We ran r²SCAN+U on triclinic Ni₉Si₂O₁₅ (space group P1, No. 1) and found that its calculated minimum direct energy gap is 0.45 eV.
We ran HSE06 on triclinic Ge₂O₃(OH)Cl (space group P1, No. 1) and found that its calculated minimum direct energy gap is 5.83 eV.
When anticotunnite Li₂S is calculated with HSE06, the calculated minimum direct energy gap is 5.18 eV.
When tetragonal Cd₂SiS₄ (space group P-42m, No. 111) is calculated with r2SCAN, the calculated minimum direct energy gap is 2.80 eV.